Calculated properties

## CuBiO2 (space group R-3m), using the NaBiO2 cell parameters
WC results
average electron speed at the Fermi level: 2.348 10⁵ m/s

## PbGeO2 (space group P4/nmm)
rVV10 results
electron band mass: 0.36 m_0

## Ba2VNbO6 (space group P4/mmm)
PBEsol results
cell length a: 4.018 Å
unit cell dimension c: 8.028 Å
mass density: 6.592 g/cm^3
average nearest-neighbor distance ⟨dNN⟩: 2.154 Å
shortest V–neighbor distance in the first coordination shell: 2.009 Å
longest center-to-vertex distance in the V coordination polyhedron: 2.023 Å

## Bi2Ga2AlN5 (space group I-4m2)
PBE results
volume per atom: 15.1 Å³/atom

## WMoTe4, freestanding sheet
PBEsol results
cell length a: 3.421 Å
b: 6.265 Å
average nearest-neighbor distance ⟨dNN⟩: 2.726 Å
thickness t measured between outermost atomic centres: 4.142 Å

## Hf4ZrC2N3 (space group Imm2), +0.5% biaxial strain in the (001) plane
PBE results
longest center-to-vertex distance in the Zr coordination polyhedron: 2.375 Å
strain component in the direction normal to (001): -0.274 %

## Ag8MnO6 (space group R-3)
r²SCAN results
largest local spin magnetic moment μ_spin: 3.000 μB

## CsKAgAuCl6 (space group F-43m)
optB88-vdW results
remark: doubtful: it includes the strain energy of another functional's geometry
formation enthalpy: -1.34 eV atom⁻¹